First-principles data

| Compound | Symmetry | Case | Functional | Remark | dρ_0/dc (c → 0) [μΩ cm per at.%] |
|---|---|---|---|---|---|
| cobalt disilicide (CoSi$_2$) | Fm$\bar{3}$m | Sn on Si's site near Si on Co's site | r2SCAN + defect scattering theory | not checked against measurements | 8.00 |